First-principles data

At the r2SCAN+D4 level, a freestanding sheet of rhombohedral Sb$_2$Se$_3$ (R$\bar{3}$m) (2 layers) shows a cleavage energy of 0.26 J/m².
According to DFT-PBEsol, the (001) facet of TaGeSi (C2) (6.7 Å film) has a surface energy per unit area of 2.28 J/m².